Calculated properties

crystal	space group	case	theory	remark	result
HfTi₂ZrO₈	Pmm2, #25	strained +3.6% in shear between [010] and [001]	DFT-PBEsol	-	mean distance to the nearest neighbour 1.979 Å; shortest distance from Hf to its first shell of neighbours 2.011 Å; longest distance from Hf to its first shell of neighbours 2.139 Å
VPd₃	I4/mmm, #139	lattice fixed to that of MnPd₃	DFT-PBE	-	mean distance to the nearest neighbour 2.747 Å; mean distance from the V site to its 12 nearest neighbours 2.778 Å
LuScTa₂O₈	P2, #3	(001)-plane biaxial strain: +1.6%, cell clamped out of plane	DFT-PBE	-	mean distance to the nearest neighbour 1.988 Å; shortest distance from O to its first shell of neighbours 1.912 Å; longest distance from O to its first shell of neighbours 2.314 Å
RuPdGe₂	P2₁, #4	(001)-plane biaxial strain: +2.4%, cell clamped out of plane	DFT-PBE	-	mean distance to the nearest neighbour 2.496 Å; shortest distance from Pd to its first shell of neighbours 2.538 Å; longest distance from Pd to its first shell of neighbours 3.122 Å
Hf2Zr2S3Se5	-	sheet	DFT-PBEsol	-	mean distance to the nearest neighbour 2.595 Å; height between the outermost atoms 3.291 Å; lattice constant a 3.683 Å; lattice constant b 12.74 Å; mean distance from the Zr site to its 6 nearest neighbours 2.654 Å
Ti₃InN₄	Pm3̄m, #221	lattice fixed to that of Zr₃InN₄	DFT-PBE	-	mean distance to the nearest neighbour 2.321 Å; mean distance from the Ti site to its 6 nearest neighbours 2.321 Å
YCu₂In	Fm3̄m, #225	lattice fixed to that of ScCu₂In	DFT-PBE	-	mean distance to the nearest neighbour 2.784 Å; mean distance from the Y site to its 8 nearest neighbours 2.784 Å
Al₄TeSe₂S	P3m1, #156	lattice fixed to that of Ga₄TeSe₂S	PBE+D3(BJ)	-	mean distance to the nearest neighbour 2.481 Å; mean distance from the Al site to its 4 nearest neighbours 2.505 Å
Pb₂GeSe₃	P3m1, #156	P3m1 atomic arrangement with 33% mixed pairs	DFT-PBEsol	doubtful: the cells may differ in a second way, such as a distortion that only some of them made, so their differences needn't come from the stated change	mean distance to the nearest neighbour 2.915 Å
ordered Hf₀.₅Ti₀.₅O₂	P2₁/m, #11	lattice fixed to that of HfZrO₄	DFT-PBE	-	mean distance to the nearest neighbour 1.957 Å; mean distance from the Ti site to its 4 nearest neighbours 1.930 Å
BaPbZr2O6	Pmm2	+1.6% uniaxial strain along [001], other dimensions held	DFT-PBEsol	-	mean distance to the nearest neighbour 2.178 Å; shortest distance from Zr to its first shell of neighbours 2.008 Å; longest distance from Zr to its first shell of neighbours 2.265 Å
AlBNAs	Cm, #8	lattice fixed to that of AlBNP	r²SCAN+rVV10	-	mean distance to the nearest neighbour 1.746 Å; mean distance from the As site to its first shell of neighbours 1.991 Å
2H-WSe2	P63/mmc	+2.4% biaxial strain in the (0001) plane, other dimensions held	PBE+D3(BJ)	-	mean distance to the nearest neighbour 2.552 Å; shortest distance from W to its first shell of neighbours 2.552 Å; longest distance from W to its first shell of neighbours 2.552 Å
BaCuFeAs₂	F222, #22	lattice fixed to that of BaAgFeAs₂	DFT-PBE	-	mean distance to the nearest neighbour 2.705 Å; mean distance from the Cu site to its 4 nearest neighbours 2.490 Å
8H-zinc sulfide	-	under uniaxial strain of +4.5% in the [0001] direction, other dimensions fixed	DFT-PBE	-	mean distance to the nearest neighbour 2.382 Å; shortest distance from S to its first shell of neighbours 2.381 Å; longest distance from S to its first shell of neighbours 2.432 Å
Co₃Ni₂Si₁₀	Immm, #71	(001)-plane biaxial strain: +3%, cell clamped out of plane	DFT-PBEsol	-	mean distance to the nearest neighbour 2.333 Å; shortest distance from Co to its first shell of neighbours 2.323 Å; longest distance from Co to its first shell of neighbours 2.357 Å
ordered Ga₀.₅Al₀.₅As	P3m1, #156	(0001)-plane biaxial strain: +1.5%, cell clamped out of plane	DFT-PBEsol	-	mean distance to the nearest neighbour 2.485 Å; shortest distance from As to its first shell of neighbours 2.483 Å
MgCdScGa₃O₈	R3m, #160	lattice fixed to that of MgCdAlGa₃O₈	DFT-PBEsol	-	mean distance to the nearest neighbour 1.980 Å; mean distance from the Sc site to its 6 nearest neighbours 2.062 Å
Sn₆MgZnO₈	-	2D form, biaxial in-plane strain ε = +2%	DFT-PBEsol	-	mean distance to the nearest neighbour 2.115 Å; height between the outermost atoms 2.330 Å; shortest distance from O to its first shell of neighbours 1.997 Å; longest distance from O to its first shell of neighbours 2.267 Å
ordered W₀.₅Mo₀.₅O₃	-	2D form, biaxial in-plane strain ε = +0.8%	DFT-PBEsol	doubtful	mean distance to the nearest neighbour 1.768 Å; shortest distance from W to its first shell of neighbours 1.684 Å; longest distance from W to its first shell of neighbours 2.068 Å
YSc2GaN4	I4/mmm	on the lattice of YSc2InN4	DFT-PBEsol	-	mean distance to the nearest neighbour 2.269 Å; mean distance from the Ga site to its 6 nearest neighbours 2.282 Å
Sr₂PbSnO₆	C2/m, #12	(001)-plane biaxial strain: +4.5%, cell clamped out of plane	DFT-PBE	-	mean distance to the nearest neighbour 2.239 Å; shortest distance from Sn to its first shell of neighbours 2.123 Å; longest distance from Sn to its first shell of neighbours 2.163 Å
La2Sn	P63/mmc	on the lattice of La2Pb	DFT-PBE	-	mean distance to the nearest neighbour 3.377 Å; mean distance from the Sn site to its 11 nearest neighbours 3.587 Å
Li₂TaNbO₆	R3, #146	under uniaxial strain of -4.5% in the [112̄0] direction, other dimensions fixed	DFT-PBEsol	-	mean distance to the nearest neighbour 1.903 Å; shortest distance from O to its first shell of neighbours 1.875 Å; longest distance from O to its first shell of neighbours 2.246 Å